Computed values

Task: estimate the r2SCAN with independent particles and HSE06's gap, where absorption reaches 1 per μm result for cubic K2LiAlF6 (gap: HSE06, wavelength: 150, thickness: 500) (remark: 0.41 eV above the gap).
Answer: threshold energy hν for an absorption coefficient of 1 per micron 10.63 eV

Q: What does r2SCAN+D4 with independent particles and HSE06's gap, where absorption reaches 1 per μm give for LiH2PO4·H2O in #1 (gap: HSE06, wavelength: 589, thickness: 500) (remark: by direct transitions alone, 1.03 eV above the indirect gap)?
A: The threshold energy hν for an absorption coefficient of 1 per micron is 8.07 eV.

Task: estimate the r2SCAN with independent particles and HSE06's gap, where absorption reaches 1 per μm result for SrHgO2 in #15 (gap: HSE06, wavelength: 589, thickness: 500) (remark: by direct transitions alone, 0.56 eV above the indirect gap).
Answer: threshold energy hν for an absorption coefficient of 1 per micron 4.60 eV

Task: estimate the r2SCAN with independent particles and G0W0's gap, where absorption reaches 1 per μm result for LuMgScSe4 in #74 (gap: G0W0, wavelength: 450, thickness: 500) (remark: 0.45 eV above the gap).
Answer: threshold energy hν for an absorption coefficient of 1 per micron 3.36 eV

Task: estimate the r2SCAN with independent particles and HSE06's gap, where absorption reaches 1 per μm result for LuBiO3 in #62 (gap: HSE06, wavelength: 589, thickness: 500).
Answer: threshold energy hν for an absorption coefficient of 1 per micron 4.28 eV

Q: What does r2SCAN+U with independent particles and HSE06's gap, where absorption reaches 1 per μm give for CsFeO2 in Fd-3m (gap: HSE06, wavelength: 589, thickness: 500) (remark: by direct transitions alone, 0.09 eV above the indirect gap)?
A: The threshold energy hν for an absorption coefficient of 1 per micron is 5.07 eV.

Task: estimate the r2SCAN+rVV10 with independent particles and HSE06's gap, where absorption reaches 1 per μm result for ZrI2Cl in #59 (gap: HSE06, wavelength: 589, thickness: 500) (remark: by direct transitions alone, 0.36 eV above the indirect gap).
Answer: threshold energy hν for an absorption coefficient of 1 per micron 1.12 eV

Q: What does r2SCAN+U with independent particles and HSE06's gap, where absorption reaches 1 per μm give for K2FeAuF6 in #225 (gap: HSE06, wavelength: 589, thickness: 500) (remark: by direct transitions alone, 0.48 eV above the indirect gap)?
A: The threshold energy hν for an absorption coefficient of 1 per micron is 3.26 eV.

Q: What does r2SCAN with independent particles and HSE06's gap, where absorption reaches 1 per μm give for MgCdSi2P4 in #7 (gap: HSE06, wavelength: 589, thickness: 500) (remark: by direct transitions alone, 0.48 eV above the indirect gap)?
A: The threshold energy hν for an absorption coefficient of 1 per micron is 2.83 eV.

Task: estimate the r2SCAN with independent particles and HSE06's gap, where absorption reaches 1 per μm result for TlAgS in #62 (gap: HSE06, wavelength: 589, thickness: 500).
Answer: threshold energy hν for an absorption coefficient of 1 per micron 1.64 eV

Q: What does r2SCAN with independent particles and HSE06's gap, where absorption reaches 1 per μm give for K2Tl4(CO3)3 in Cm (gap: HSE06, wavelength: 589, thickness: 500) (remark: by direct transitions alone, 0.14 eV above the indirect gap)?
A: The threshold energy hν for an absorption coefficient of 1 per micron is 4.46 eV.

Q: What does r2SCAN with independent particles and HSE06's gap, where absorption reaches 1 per μm give for LiMg2AlF8 in #149 (gap: HSE06, wavelength: 200, thickness: 500)?
A: The threshold energy hν for an absorption coefficient of 1 per micron is 10.12 eV.

Q: What does r2SCAN+rVV10 with independent particles and HSE06's gap, where absorption reaches 1 per μm give for SnI2F2 in Cmce (gap: HSE06, wavelength: 589, thickness: 500) (remark: by direct transitions alone, 0.06 eV above the indirect gap)?
A: The threshold energy hν for an absorption coefficient of 1 per micron is 1.37 eV.

Task: estimate the r2SCAN+rVV10 with independent particles and G0W0's gap, where absorption reaches 1 per μm result for LiInP2Se6 in P-31c (gap: G0W0, wavelength: 475, thickness: 500) (remark: by direct transitions alone, 0.65 eV above the indirect gap).
Answer: threshold energy hν for an absorption coefficient of 1 per micron 2.88 eV

Task: estimate the r2SCAN+rVV10 with independent particles and HSE06's gap, where absorption reaches 1 per μm result for CaGe2Cl4 in #164 (gap: HSE06, wavelength: 589, thickness: 500).
Answer: threshold energy hν for an absorption coefficient of 1 per micron 1.19 eV

Task: estimate the r2SCAN+rVV10 with independent particles and HSE06's gap, where absorption reaches 1 per μm result for Bi2O2(SeO3) in #9 (gap: HSE06, wavelength: 589, thickness: 500) (remark: by direct transitions alone, 0.13 eV above the indirect gap).
Answer: threshold energy hν for an absorption coefficient of 1 per micron 4.23 eV

Q: What does r2SCAN with independent particles and HSE06's gap, where absorption reaches 1 per μm give for SrCu2O2 in #141 (gap: HSE06, wavelength: 589, thickness: 500)?
A: The threshold energy hν for an absorption coefficient of 1 per micron is 3.20 eV.

Q: What does r2SCAN with independent particles and HSE06's gap, where absorption reaches 1 per μm give for BiMg2GaS5 in P3m1 (gap: HSE06, wavelength: 500, thickness: 500) (remark: by direct transitions alone, 0.44 eV above the indirect gap)?
A: The threshold energy hν for an absorption coefficient of 1 per micron is 2.19 eV.

Q: What does PBE with independent particles and HSE06's gap, where absorption reaches 1 per μm give for Ba3Er4O9 in R3 (gap: HSE06, wavelength: 589, thickness: 500)?
A: The threshold energy hν for an absorption coefficient of 1 per micron is 5.28 eV.

Q: What does r2SCAN with independent particles and HSE06's gap, where absorption reaches 1 per μm give for LiAl(SO4)2 in #81 (gap: HSE06, wavelength: 589, thickness: 500) (remark: by direct transitions alone, 1.25 eV above the indirect gap)?
A: The threshold energy hν for an absorption coefficient of 1 per micron is 9.06 eV.

Task: estimate the r2SCAN+rVV10 with independent particles and HSE06's gap, where absorption reaches 1 per μm result for ZrIBr in #11 (gap: HSE06, wavelength: 589, thickness: 500) (remark: by direct transitions alone, 0.15 eV above the indirect gap).
Answer: threshold energy hν for an absorption coefficient of 1 per micron 0.80 eV

Q: What does r2SCAN+U with independent particles and HSE06's gap, where absorption reaches 1 per μm give for Ba8Mn13Pd3O40 in #10 (gap: HSE06, wavelength: 589, thickness: 500) (remark: 0.63 eV above the gap)?
A: The threshold energy hν for an absorption coefficient of 1 per micron is 3.19 eV.

Task: estimate the r2SCAN+rVV10 with independent particles and HSE06's gap, where absorption reaches 1 per μm result for NbCl5 in P-1 (gap: HSE06, wavelength: 589, thickness: 500) (remark: by direct transitions alone, 0.14 eV above the indirect gap).
Answer: threshold energy hν for an absorption coefficient of 1 per micron 3.49 eV

Task: estimate the r2SCAN+rVV10 with independent particles and HSE06's gap, where absorption reaches 1 per μm result for SrCuSF in P4/nmm (gap: HSE06, wavelength: 589, thickness: 500).
Answer: threshold energy hν for an absorption coefficient of 1 per micron 3.02 eV